PBEsol gives Ga substituting for In (site 2 of 2) in Ni15In4Sn [P4/mmm] (25% Ga) an electronic density of states near the Fermi level (within about 0.4 eV) of 1.096 states/eV per atom, a degree of spin polarisation around E$_F$ of -21.46 %, a M$_{tot}$ per cell of 2.707 Bohr magnetons and a largest single-site spin moment (m$_{max}$) of 0.343 Bohr magnetons.
MACE-MPA-0 (machine-learned potential) gives a neutral O vacancy (4-fold site) in rhombohedral LiSc$_2$TaO$_6$ [R3, No. 146] (70-atom cell, μ$_i$ = μ$_i$(pure element)) a defect formation energy of 4.3 eV.